First-principles data

Rh6 W7 (R-3m) was studied in MS-B86bl, where its electronic density of states near the Fermi level (within about 0.4 eV) equals 0.717 states/eV per atom.

Nb1 V2 W9 (Immm) (under +5.4% shear between [010] and [001]) was studied in PBEsol, where its electronic density of states near the Fermi level (within about 0.4 eV) equals 0.452 states/eV per atom, its strain energy per atom equals 16.41 meV/atom and its shear stress equals 6.323 GPa.